Computed values

We ran r2SCAN on the tantalum iron phosphide TaFe$_6$P$_4$ in P-6m2, no. 187 and found that its magnetization M is 0.00 μB/atom. We ran r2SCAN on Ba$_2$SrGa$_2$ intermetallic in Immm, no. 71 and found that its unscreened plasma energy of the conduction electrons is 2.24 eV, its minimum Drude plasma frequency over polarization directions is 2.14 eV, its ħω of the lowest plasmon is 9.29 eV, its localized surface plasmon resonance quality factor −ε$_1$/ε$_2$ at 633 nm is 0.05, its total solar absorptance of an opaque surface is 51 % and its fraction of daylight transmitted by a 10-nm-thick film is 37 %.